DFT results

Compound & Symmetry & Case & Functional & Result \\
\hline
KZn2(HPO4)(PO4) & P-1, #2 & - & DFT-r2SCAN & net moment 0.00 μB per atom \\
(HI)(I2) & P-1, #2 & (111)-oriented surface & r²SCAN+rVV10 & surface energy 0.19 J/m² \\
Li2ZnSnTe4 & I-42m, #121 & - & r²SCAN+rVV10 & shear modulus 13 GPa; Young's modulus 34 GPa \\
Fe3Pd4Cu(102) surface & P4/mmm, #123 & - & DFT-r2SCAN & surface energy 1.85 J/m² \\